Calculated properties

compound	symmetry	system	experiment	method	result
rhombohedral Ti₂InN	R3m	-	-	HISS	density of states within about 0.2 eV of the Fermi energy 0.399 states/eV per atom; ⟨vF⟩ 4.084 10⁵ m/s
trigonal PdAgNiSn₂	P3m1	-	-	WC	density of states within about 0.2 eV of the Fermi energy 0.349 states/eV per atom
FeIrSi8	Cmmm	-	-	BEEF-vdW	density of states within about 0.2 eV of the Fermi energy 0.301 states/eV per atom
L12 VPt₃	-	-3% uniaxial strain along [001]	unstrained VPt3 (phase not stated): ordered moment = 1 μB (for V, 1.7 K, atomically ordered)	WC	density of states within about 0.2 eV of the Fermi energy 1.091 states/eV per atom; ⟨vF⟩ 2.475 10⁵ m/s; spin polarization around the Fermi energy 73.67 %; highest spin magnetic moment among all atomic sites 1.407 μB
Zr2CuAs4	P-4m2	+1.5% biaxial strain in the (001) plane	-	DFT-LDA	density of states within about 0.2 eV of the Fermi energy 0.256 states/eV per atom; strain-induced change in total energy 3.571 meV/atom; average in-plane stress (tensile positive) 2.356 GPa
tetragonal Mg₃Sc₄Ta	P4/mmm	-	-	HISS	density of states within about 0.2 eV of the Fermi energy 0.602 states/eV per atom
1T-niobium ditelluride	-	-1% uniaxial strain along [1-100]	-	DFT-LDA	density of states within about 0.2 eV of the Fermi energy 0.684 states/eV per atom; ⟨vF⟩ 4.299 10⁵ m/s
cubic palladium	Fm3̄m	-	-	GW (G0W0@PBEsol)	density of states within about 0.2 eV of the Fermi energy 2.290 states/eV per atom; ⟨vF⟩ 2.972 10⁵ m/s